oxygen vacancy (V_O) close to the interface between amorphous ZrO2 and amorphous Al2O3, layer: amorphous Al2O3, distance from interface 2: 0.5 Å, bonded atoms: 2 Al + 1 Zr by TASK (remark: one site in one model; the same calculation in HSE06 missed its lab check) → Et − Ev (+1/0), a-ZrO2 3.03 eV